{"formula": "BaGa₂Ge₂(100) slab", "sg": "I4/mmm", "case": "13.4 Å film", "xc": "DFT-PBEsol", "surface energy [J/m²]": 0.60}
{"formula": "Tc2P3", "sg": "C2/m", "case": "(100) surface, 20.4 Å film", "xc": "rVV10", "remark": "doubtful: it includes the strain energy of another functional's geometry", "surface energy [J/m²]": 1.27}
{"formula": "lithium hexafluorogermanate(001) slab", "sg": "P4₂/mnm", "case": "8.8 Å film", "xc": "PET-MAD-S 1.6 (machine-learned potential)", "surface energy [J/m²]": 0.38}
{"formula": "Ni₂Cu₁₃(100) slab", "sg": "P1̄", "case": "8.1 Å film", "xc": "HISS", "remark": "doubtful: it includes the strain energy of another functional's geometry", "surface energy [J/m²]": 1.68}
{"formula": "HfNiGe", "sg": "Pnma", "case": "(010) surface, 7.7 Å film", "xc": "DFT-HSE06", "remark": "doubtful: it includes the strain energy of another functional's geometry", "surface energy [J/m²]": 2.36}
{"formula": "TaCu₅(101) slab", "sg": "P4/mmm", "case": "10.5 Å film", "xc": "DFT-HSE06", "remark": "doubtful: it includes the strain energy of another functional's geometry", "surface energy [J/m²]": 1.81}
{"formula": "Y₆Zn₅Al(010) slab", "sg": "Cmmm", "case": "22.5 Å film", "xc": "PET-OMAD-S (machine-learned potential)", "surface energy [J/m²]": 1.02}
{"formula": "ordered ZnSe₀.₅Te₀.₅(010) slab", "sg": "Cm", "case": "4.1 Å film", "xc": "DFT-HSE06", "surface energy [J/m²]": 0.22}
{"formula": "Cs2UI6", "sg": "P-3m1", "case": "(10-10) surface, 7.1 Å film", "xc": "DFT-PBEsol", "remark": "doubtful: the cells may be in different spin or electronic states, so their differences needn't come from the stated change", "surface energy [J/m²]": 0.08}
{"formula": "PtAu3", "sg": "Pmmm", "case": "(110) surface, 11.6 Å film", "xc": "PET-OMat-S (machine-learned potential)", "surface energy [J/m²]": 0.87}
{"formula": "TiTa₄W₅(110) slab", "sg": "P4/mmm", "case": "9.0 Å film", "xc": "DFT-PBEsol", "surface energy [J/m²]": 2.99}
{"formula": "Cu₃Al₅(100) slab", "sg": "C2/m", "case": "9.2 Å film", "xc": "EAM (force field)", "surface energy [J/m²]": 1.19}